[r²SCAN] orthorhombic AuZn [Pmma, #51]: density = 13.96 g/cm³, mean distance to the nearest neighbour = 2.725 Å, lattice constant a = 4.510 Å, lattice constant b = 3.064 Å, lattice constant c = 4.517 Å, mean distance from the Zn site to its 12 nearest neighbours = 2.847 Å
[r²SCAN] orthorhombic AgHg2InSe2Te2 [Fmm2, #42]: density = 6.783 g/cm³, mean distance to the nearest neighbour = 2.696 Å, lattice constant a = 9.000 Å, lattice constant b = 9.009 Å, lattice constant c = 12.52 Å, mean distance from Se to its 4 nearest neighbours = 2.684 Å
[r²SCAN] cubic CoPdV6 [Pm-3, #200]: density = 7.526 g/cm³, mean distance to the nearest neighbour = 2.374 Å, lattice constant a = 4.702 Å, mean distance from the Co site to its 12 nearest neighbours = 2.615 Å
[r²SCAN] orthorhombic Co2Ta3Ti [Fmm2, #42]: density = 13.01 g/cm³, mean distance to the nearest neighbour = 2.548 Å, mean distance from Ta to its 15 nearest neighbours = 2.956 Å, mean distance from Ti to its 15 nearest neighbours = 2.954 Å